- amorphous SiO2 with 1.4 free OH per nm², etch step (*O)SiF3 + HCl(g) → *OH + SiClF3(g) (HCl breaking the last Si-O back bond; once the site has reacted with 2 HF), at the Si that starts bonded to F at 1.56, F at 1.57, F at 1.58 and O at 1.59 Å, whose 1.59 Å bond breaks, 1.45 nm² cell: transition-state theory on rev-vdW-DF2//r²SCAN+rVV10 (remark: r2SCAN+rVV10 missed its lab check on barriers; one patch of a glass that a learned potential made; one site of one small amorphous model; the surface is metastable, as it has a lower form) log10 of the elementary-step rate per free surface site in s⁻¹ from the gas at p = 1 Torr and T = 25 °C -13.8, log10 of the elementary-step rate per free surface site in s⁻¹ from the gas at p = 1 Torr and T = 250 °C -7.1, log10 of the elementary-step rate per free surface site in s⁻¹ from the gas at p = 1 Torr and T = 600 °C -3.4, log10 of the rate constant in s⁻¹ for reaction from the adsorbed state at 25 °C -7.7, log10 of the rate constant in s⁻¹ for reaction from the adsorbed state at 250 °C 0.3
- Ge(111) covered by 1 ML H (one per top Ge atom), etch step (*Ge)3GeCl + H2O(g) → (*Ge)2GeCl(OH) + *GeH (H2O breaking the Ge-Ge back bond), 1.25 nm^2 surface supercell: transition-state theory on RPBE//r²SCAN+rVV10 (remark: r2SCAN+rVV10 missed its lab check on barriers) log10 of the gas-surface reaction rate per open site in s⁻¹ at 1 Torr and 25 °C, gas phase as the initial state -38.1, log10 of the gas-surface reaction rate per open site in s⁻¹ at 1 Torr and 250 °C, gas phase as the initial state -20.8, log10 of the gas-surface reaction rate per open site in s⁻¹ at 1 Torr and 600 °C, gas phase as the initial state -11.5